Simulation summary

Q: What does r2SCAN+rVV10 give for the reaction O-H* + Hf(OiPr)4 → O-Hf(OiPr)3* + iPrOH (Hf(OiPr)4 = tetraisopropoxohafnium) at a full inhibitor layer of aniline (bound by aniline + OH* → C6H6N* + H2O; 4.2 per nm²), less one molecule per cell, on amorphous HfO2 with 6.7 OH per nm² (1.19 nm² cell) (remark: not checked against measurements; a surface atom is drawn up, over an unknown barrier; one patch of a glass that a learned potential made)?
A: The reaction energy from the separated reactants to the adsorbed products is -0.52 eV and the energy of the separated products relative to the separated reactants is 0.28 eV.

Task: estimate the optB88-vdW//r2SCAN+rVV10 result for the reaction Mo(C6H6)2 → Mo(C6H6)* + C6H6 on O-covered TiN(111) (1 ML O in the sites the next N layer would occupy), 1/3 of the O carrying H (in-plane cell area 0.93 nm²) (remark: not checked against measurements; a structure isn't fully relaxed).
Answer: reaction energy from the separated reactants to the adsorbed products -0.62 eV, energy of the separated products relative to the separated reactants -0.03 eV and desorption energy E_des of the gas-phase product 0.59 eV

Task: estimate the RPBE//r2SCAN+rVV10 result for the reaction C5H9O2* → C5H9O* + O* at a full inhibitor layer of pivalic acid (bound by tBuCOOH → C5H9O2* + ½ H2; 3.4 per nm²) on clean Cu(111) (in-plane cell area 1.48 nm²) (remark: r2SCAN+rVV10 missed its lab check on layers' densities and losses; other bonds change too; the products may lie far above their lowest places).
Answer: ΔEr (products adsorbed on the surface) 2.17 eV

Q: What does r2SCAN+rVV10 give for the reaction Ru(EtCp)2 → C14H17Ru* + H* (by C-H scission; Ru(EtCp)2 = bis(ethylcyclopentadienyl)ruthenium) at a full inhibitor layer of pinacolborane (bound by HBpin → BC6H12O2* + ½ H2; 2.5 per nm²), less one molecule per cell, on clean Ru(0001) (in-plane cell area 1.57 nm²) (remark: not checked against measurements; a spectator ligand has slipped on or left its metal)?
A: The reaction energy from the separated reactants to the adsorbed products is -1.09 eV.

Task: estimate the optB88-vdW//r2SCAN+rVV10 result for the reaction Cl* + Hf(NEtMe)4 → NEtMe* + HfCl(NEtMe)3 (Hf(NEtMe)4 = tetrakis(ethylmethylamido)hafnium) on Si(100)-(2×1):Cl with one Cl per dimer atom (in-plane cell area 1.18 nm²) (remark: not checked against measurements).
Answer: energy of the separated products relative to the separated reactants -0.78 eV and reaction energy between isolated reactants and isolated products, surface annealed -0.90 eV

Task: estimate the rev-vdW-DF2//r2SCAN+rVV10 result for the reaction Ru(tmm)(CO)3 → Ru(tmm)(CO)2* + CO (Ru(tmm)(CO)3 = tricarbonyl(trimethylenemethane)ruthenium) at a full inhibitor layer of octylphosphonic acid (bound by OctPO3H2 + OH* → PC8H18O3* + H2O; 4.1 per nm²), less one molecule per cell, on amorphous SiO2 film surface with an areal OH density of 4.1/nm² (in-plane cell area 1.45 nm²) (remark: not checked against measurements; one patch of a glass that a learned potential made; the reference layer relaxed to a lower form; the slab has a lower form).
Answer: reaction energy from the separated reactants to the adsorbed products 1.81 eV

Task: estimate the r2SCAN+rVV10 result for the reaction [C5H7O2]* + Hf(MeCp)2Me2 → Me* + [C5H7O2]Hf(MeCp)2Me* (Hf(MeCp)2Me2 = dimethylbis(methylcyclopentadienyl)hafnium) at a full inhibitor layer of acetylacetone (enol) (bound by Hacac → C5H7O2* + ½ H2; 2.7 per nm²) on clean W(110) (in-plane cell area 1.48 nm²) (remark: not checked against measurements).
Answer: reaction energy from the separated reactants to the adsorbed products 0.30 eV

Q: What does r2SCAN+rVV10 give for the reaction MoCl5 → MoCl4* + Cl* at a full inhibitor layer of pinacolborane (bound by HBpin → BC6H12O2* + ½ H2; 2.6 per nm²), less one molecule per cell, on clean Mo(110) (in-plane cell area 1.54 nm²) (remark: not checked against measurements; other bonds change too)?
A: The reaction energy from the separated reactants to the adsorbed products is -7.91 eV.